First-principles data

Compound  Space group  Functional  Remark  Magnetic moment [μB per atom]
La2EuAl2O7  I4/mmm  r2SCAN meta-GGA  the magnetic order is undecided  0.57
Ac3AlN  Pm-3m  r2SCAN meta-GGA  -  0.00
KI2O5F  P21  r²SCAN+rVV10  -  0.00
Rb2CuIrF6  Fm-3m  r²SCAN+rVV10  -  0.00
HgAsS3  P-1  r²SCAN+rVV10  -  0.00
Cs2GeCl2F4  I4/mmm  r²SCAN+rVV10  -  0.00
In2Te2Se  R3m  r²SCAN+rVV10  -  0.00
bismuth antimonide  I4mm  vdW-DF-cx  -  0.00
thorium nitride iodide  P4/nmm  optB86b-vdW  -  0.00
SrMgBi2  I4/mmm  r²SCAN+rVV10  -  0.00
high-temperature tetragonal niobyl phosphate  -  r2SCAN meta-GGA  -  0.00
NiGe3P4  I-42m  r²SCAN+rVV10  -  0.00